Experiment gives ZnF2 (P42/mnm) a band gap of 7.0 eV. When zinc fluoride [P-3m1] is calculated with r2SCAN+U+rVV10, the theoretical E_g is 4.6 eV.
When Mn6Co6BP5 [Pm] is calculated with DFT-r2SCAN, the theoretical E_g is 0.0 eV.
We ran r2SCAN+U on BaNiO2 [I-42d] and found that its theoretical E_g is 2.5 eV.
We ran DFT-r2SCAN on rubidium oxide [P-62m] and found that its theoretical E_g is 2.2 eV.